formula & symmetry & functional & result \\
\hline
MgAg4Zn2Ga2 & C2/m & r²SCAN & Mg-site V$_{zz}$ 0.67 ×10²¹ V/m²; (V$_{xx}$ − V$_{yy}$)/V$_{zz}$ at the Mg site 0.83; Mg quadrupolar coupling constant C$_{Q}$ (absolute value) 3.22 MHz; highest zero-field quadrupole resonance frequency of the Mg nuclei 0.877 MHz; Zn-site V$_{zz}$ -1.27 ×10²¹ V/m²; (V$_{xx}$ − V$_{yy}$)/V$_{zz}$ at the Zn site 0.72 \\
FeMgBaF$_{7}$ & P2$_{1}$/c & r2SCAN+U & Mg quadrupolar coupling constant C$_{Q}$ (absolute value) 5.85 MHz; highest zero-field quadrupole resonance frequency of the Mg nuclei 1.75 MHz; Fe-site V$_{zz}$ -2.27 ×10²¹ V/m²; (V$_{xx}$ − V$_{yy}$)/V$_{zz}$ at the Fe site 0.03 \\
SnAg$_{2}$GeS$_{4}$ & Pmn2$_{1}$ & r²SCAN & Ge quadrupolar coupling constant C$_{Q}$ (absolute value) 15.9 MHz; highest zero-field quadrupole resonance frequency of the Ge nuclei 2.45 MHz \\
SnPt$_{4}$Ca$_{2}$Sb$_{3}$ & P$\bar{4}$m2 & r²SCAN & bare intraband plasma frequency ħω_p 4.70 eV; lowest principal unscreened plasma frequency 4.05 eV; ħω of the lowest plasmon 13.54 eV; localized surface plasmon resonance quality factor −ε$_{1}$/ε$_{2}$ at 633 nm 0.33; fraction of incident sunlight absorbed by an opaque specimen 42 %; T$_{vis}$ of a 10 nm film 40 % \\
GaZnPt$_{2}$ & P4/mmm & r²SCAN & Pt 5d projected DOS at the Fermi level (states/eV per Pt atom) 0.16; Zn 3d projected DOS at the Fermi level (states/eV per Zn atom) 0.008; Ga 4s projected DOS at the Fermi level (states/eV per Ga atom) 0.055; Ga 4p projected DOS at the Fermi level (states/eV per Ga atom) 0.26 \\
GaMnIBr$_{4}$ & P$\bar{1}$ & r2SCAN+U+rVV10 & average Bader volume of Mn 13.1 Å3; average Bader volume of Ga 12.4 Å3; average Bader volume of I 49.4 Å3; average Bader volume of Br 37.3 Å3 \\
Pd$_{3}$Se & Cmcm & r²SCAN & elastic shear modulus 29.6 GPa; tensile modulus 81.7 GPa; Poisson's ratio σ 0.38; ρ 9.93 g cm⁻³; incompressibility K 88.3 GPa; A$_{U}$ 2.3 \\
Sr$_{4}$LaO$_{10}$B$_{3}$ & Cm & r²SCAN & occupation n_5d per La atom 1.1; band center ε_5d − E$_{VBM}$ of occupied La states -2.00 eV; occupation n_4f per La atom 0.2; band center ε_4f − E$_{VBM}$ of occupied La states -1.03 eV; occupation n_2p per B atom 1.0; band center ε_2p − E$_{VBM}$ of occupied B states -3.92 eV \\
GaIn$_{4}$Sr & Cmcm & r²SCAN & occupation n_4p per Ga atom 2.2; centre of gravity of the occupied Ga 4p states with respect to the Fermi energy -3.55 eV \\
Ga$_{2}$Ag$_{7}$Ba$_{2}$ & C2/m & r²SCAN & real permittivity ε′ at 633 nm -11; imaginary part of the dielectric function at 633 nm 14 \\
InPt$_{2}$La$_{2}$ & P4/mbm & r²SCAN & perceptual lightness L* 73; a* (CIELAB colour) 2; b* value 2; chroma C* 3 \\
Tl2Pb3NpSe6 & C2/m & r2SCAN+rVV10 & total magnetic moment per atom 0.00 μB/atom \\
La$_{5}$Ca & P$\bar{6}$2m & r²SCAN & heat of formation 0.05 eV/atom \\
C$_{18}$H$_{14}$Cl$_{4}$N$_{2}$O$_{6}$ & P$\bar{1}$ & r²SCAN & E$_{g}$ (r2SCAN, no SOC) 2.28 eV \\
GaIrRuY$_{2}$ & Imm2 & r²SCAN & Y-site V$_{zz}$ -7.91 ×10²¹ V/m²; (V$_{xx}$ − V$_{yy}$)/V$_{zz}$ at the Y site 0.43; Ru-site V$_{zz}$ -15.9 ×10²¹ V/m²; (V$_{xx}$ − V$_{yy}$)/V$_{zz}$ at the Ru site 0.37; Ru quadrupolar coupling constant C$_{Q}$ (absolute value) 176 MHz; highest zero-field quadrupole resonance frequency of the Ru nuclei 51.6 MHz \\
C$_{13}$H$_{18}$O$_{6}$ & C2 & r2SCAN+rVV10 & formation energy relative to the convex hull 223 meV atom⁻¹; cohesive energy per atom 4.66 eV/atom; ρ 1.43 g cm⁻³ \\
AlZn$_{5}$Sc$_{2}$ & Amm2 & r²SCAN & C$_{abs}$/V of a small sphere in water (400–700 nm) 17 μm²/μm³; C$_{abs}$/V of a small sphere in water (700–1350 nm) 4.7 μm²/μm³ \\
matlockite-type BaClF & - & r²SCAN & Cl quadrupolar coupling constant C$_{Q}$ (absolute value) 2.46 MHz; highest zero-field quadrupole resonance frequency of the Cl nuclei 1.23 MHz; F-site V$_{zz}$ 0.098 ×10²¹ V/m²; (V$_{xx}$ − V$_{yy}$)/V$_{zz}$ at the F site 0.00 \\
Nb3Mo2Ru & Cmmm & r²SCAN & perceptual lightness L* 83; a* (CIELAB colour) 1; b* value 4; chroma C* 4 \\
Ir$_{6}$MnTi$_{5}$ & P2/m & r²SCAN & heat of formation -0.89 eV/atom \\
NaCa2YBr8 & P2/m & r2SCAN with spin–orbit coupling & energy separation of the spin-split valence bands 0.00 meV; linear spin-splitting coefficient for holes 0.00 eV Å; conduction-band spin splitting 0.00 meV; k-linear conduction-band spin-splitting coefficient 0.00 eV Å \\
Pd$_{4}$Mg$_{2}$Sc$_{3}$ & P$\bar{3}$m1 & r²SCAN & heat of formation -0.71 eV/atom \\
Zn$_{4}$PdY & F$\bar{4}$3m & r²SCAN & wavelength at the reflectance minimum 400 nm; reflectivity at the dip wavelength 39 % \\
B$_{2}$I$_{4}$Br$_{2}$ & Pm & r2SCAN+rVV10 shifted to the HSE06 gap & refractive index along the b axis at 589 nm 1.76; refractive index n at 29° from [100] (λ = 589 nm) 2.10; n(589 nm) at 58° from c 2.15 \\
CsGdZnTeSe2 & Cmcm & r2SCAN+rVV10 & m$_{e}$* 24.00 mₑ \\
Ir$_{3}$Hf$_{2}$Si & R$\bar{3}$m & r²SCAN & C$_{abs}$/V of a small sphere in water (400–700 nm) 15 μm²/μm³; C$_{abs}$/V of a small sphere in water (700–1350 nm) 4.0 μm²/μm³ \\
FeIr4Al5 & P4/mmm & r²SCAN & bare intraband plasma frequency ħω_p 4.64 eV; lowest principal unscreened plasma frequency 3.76 eV; fraction of incident sunlight absorbed by an opaque specimen 49 %; T$_{vis}$ of a 10 nm film 31 %; mean imaginary dielectric constant ε₂ due to interband transitions at wavelengths of 800 to 2500 nm 17 \\
Na$_{4}$SiSe$_{4}$ & Pnma & r2SCAN+rVV10 & VB1–VB2 splitting 0.00 eV \\
Sr2MnPd3Sb4 & P-4m2 & r²SCAN & Sr 4d projected DOS at the Fermi level (states/eV per Sr atom) 0.19; Mn 3d projected DOS at the Fermi level (states/eV per Mn atom) 0.28; Pd 4d projected DOS at the Fermi level (states/eV per Pd atom) 0.24; Sb 5s projected DOS at the Fermi level (states/eV per Sb atom) 0.026; Sb 5p projected DOS at the Fermi level (states/eV per Sb atom) 0.36 \\
Ir$_{2}$Sr$_{2}$Si & C2/c & r²SCAN & Sr-site V$_{zz}$ 12.3 ×10²¹ V/m²; (V$_{xx}$ − V$_{yy}$)/V$_{zz}$ at the Sr site 0.90; Sr quadrupolar coupling constant C$_{Q}$ (absolute value) 90.7 MHz; highest zero-field quadrupole resonance frequency of the Sr nuclei 14.1 MHz; Si-site V$_{zz}$ -3.98 ×10²¹ V/m²; (V$_{xx}$ − V$_{yy}$)/V$_{zz}$ at the Si site 0.68 \\
BiRuO4 & P21/c & r²SCAN & Ru quadrupolar coupling constant C$_{Q}$ (absolute value) 44.3 MHz; highest zero-field quadrupole resonance frequency of the Ru nuclei 12.1 MHz \\
MnMgGe & P4/nmm & r2SCAN with spin–orbit coupling & magnetocrystalline anisotropy energy per unit volume 0.53 MJ/m³; E$_{MAE}$ 0.17 meV per magnetic atom \\